First-principles data

| Crystal | Case | Theory | Remark | Electron Schottky barrier shift (positive if the effective work function rises) [eV] |
|---|---|---|---|---|
| N at O's lattice site in an m-HfO₂(010) stack between TiN(001) electrodes | 4.3 Å from the electrode's outer plane at interface 1, in the monoclinic HfO2, at a site bonded to 3 Hf, 9.4×10¹³ per cm² | r2SCAN | one site in one model; includes another atom's leaving its site; includes a wider rearrangement of the stack; another form of the defect shifts it differently; only its sign was checked against measurements | 0.12 |